Calculated properties

With HSE06, we obtain for lead substituting for tin in VSnO₂ (No. 166) (14.3% Pb substitution) a density of states within about 0.4 eV of the Fermi level of 0.097 states/eV per atom, a spin polarisation near the Fermi level of 0.18 %, a net spin moment of the cell of 13.82 μB and a largest spin moment on one atom of 1.698 μB. With optB88-vdW, we obtain for a neutral Zr-on-Hf antisite (site 2 of 2) in Hf3Zr2S8Te2 (P-3m1) (45-atom cell) a density of states within about 0.4 eV of the Fermi level of 0.255 states/eV per atom.